Simulation summary

* ScGeH in Cmcm: DFT (PBEsol) ω_ln 27.9 meV, defect-free London length λ_L 63 nm, superconducting coherence length in the clean limit 1658 nm, λ × mean-squared phonon energy 1012 meV²
* Ca2RhH6 in Fm-3m: r2SCAN meta-GGA ω_ln 60.5 meV, electron–phonon coupling constant times mean square phonon energy in r2SCAN 3105 meV²
* RaPd₂Cd₂ in I4/mmm: DFT (PBEsol) ω_ln 8.4 meV, λ × mean-squared phonon energy 23 meV²
* Li₂AuSn in F4̄3m: DFT (PBEsol) ω_ln 10.6 meV, defect-free London length λ_L 35 nm, superconducting coherence length in the clean limit 5815 nm, λ × mean-squared phonon energy 157 meV²
* ThCuTl in P63mc: DFT (PBEsol) ω_ln 9.3 meV, λ × mean-squared phonon energy 34 meV²
* CaInSn₂ in P4/mmm: DFT (PBEsol) ω_ln 8.9 meV, defect-free London length λ_L 35 nm, superconducting coherence length in the clean limit 268 nm, superconducting gap variation over the Fermi surface 19 %, λ × mean-squared phonon energy 88 meV²
* LuAuGe in P6₃mc: DFT (PBEsol) ω_ln 9.4 meV, λ × mean-squared phonon energy 24 meV²
* YIr₂Al in R3̄m: DFT (PBEsol) ω_ln 11.5 meV, defect-free London length λ_L 80 nm, superconducting coherence length in the clean limit 353 nm, superconducting gap variation over the Fermi surface 82 %, λ × mean-squared phonon energy 107 meV²
* Ra4AuHg2Tl in R-3m: DFT (PBEsol) ω_ln 5.1 meV, defect-free London length λ_L 58 nm, superconducting coherence length in the clean limit 1344 nm, λ × mean-squared phonon energy 17 meV²
* AgAu₄ in I4/m: DFT (PBEsol) ω_ln 9.7 meV, λ × mean-squared phonon energy 21 meV²
* Th₂Pb in I4/mcm: DFT (PBEsol) ω_ln 8.4 meV, λ × mean-squared phonon energy 30 meV²
* LiIrAl₂ in Fm3̄m: DFT (PBEsol) ω_ln 17.1 meV, defect-free London length λ_L 33 nm, superconducting coherence length in the clean limit 1307 nm, λ × mean-squared phonon energy 297 meV²
* ErNb₃C₄ in R3̄m: DFT (PBEsol) ω_ln 29.1 meV, defect-free London length λ_L 58 nm, superconducting coherence length in the clean limit 18 nm, superconducting gap variation over the Fermi surface 28 %, λ × mean-squared phonon energy 1656 meV²
* YIr₂BeSi in I4mm: DFT (PBEsol) ω_ln 18.8 meV, λ × mean-squared phonon energy 273 meV²
* TlBi₂ in Cmmm: DFT (PBEsol) ω_ln 5.3 meV, defect-free London length λ_L 36 nm, superconducting coherence length in the clean limit 165 nm, superconducting gap variation over the Fermi surface 43 %, λ × mean-squared phonon energy 43 meV²
* SrGaSi in P6₃/mmc: DFT (PBEsol) ω_ln 5.9 meV, defect-free London length λ_L 78 nm, superconducting coherence length in the clean limit 37 nm, superconducting gap variation over the Fermi surface 40 %, λ × mean-squared phonon energy 164 meV²